When rhombohedral ordered GeS<sub>0.2</sub>Se<sub>0.4</sub>Te<sub>0.4</sub> (R3m) (biaxially strained by -1% in the (0001) plane) is calculated with DFT (r2SCAN), the lowest q = 0 optical phonon frequency ν<sub>opt</sub> (minus sign if imaginary) is 34.82 1/cm.

We ran rVV10 on orthorhombic InPS<sub>3</sub> (Cmc2<sub>1</sub>) (remark: without LO-TO splitting) and found that its ω<sub>max</sub>(Γ) is 410 1/cm.

We ran DFT (PBEsol) on monoclinic ordered PdSi<sub>0.75</sub>Ge<sub>0.25</sub> (Pm) and found that its DOS near E<sub>F</sub> (about ±0.2 eV) is 0.237 states/eV per atom, its Hill shear modulus is 65.65 GPa, its VRH Young's modulus is 173.7 GPa, its VRH Poisson's ratio is 0.323, its aggregate compressional wave velocity V<sub>P</sub> is 5.555 km s⁻¹ and its v<sub>t</sub> (polycrystal) is 2.840 km s⁻¹.

We ran DFT (r2SCAN) on orthorhombic In<sub>2</sub>GaAsSb<sub>2</sub> (Imm2) and found that its average volume per atom is 31 Å³ per atom.

We ran r²SCAN+D3(BJ)-ATM on monoclinic Mg<sub>2</sub>ZrO<sub>4</sub> (C2/m) and found that its ε<sub>∞</sub> (isotropic average) is 3.290 and its long-wavelength index of refraction (isotropic average) is 1.814.

When TiWGe2Si2 (F222) is calculated with DFT (PBEsol), the lowest q = 0 optical phonon frequency ν<sub>opt</sub> (minus sign if imaginary) is 129.5 1/cm, the λ<sub>e</sub>-ph is 0.456 and the electron mean free path λ (300 K) is 5.473 nm.

When cubic LiTiRuSb (F-43m) is calculated with DFT (PBEsol), the formation energy per atom is -0.6 eV/atom.

When orthorhombic ordered In<sub>0.75</sub>Al<sub>0.25</sub>Sb<sub>0.25</sub>P<sub>0.75</sub> (Pmm2) is calculated with DFT (r2SCAN), the computed E<sub>g</sub> (direct) is 0.891 eV.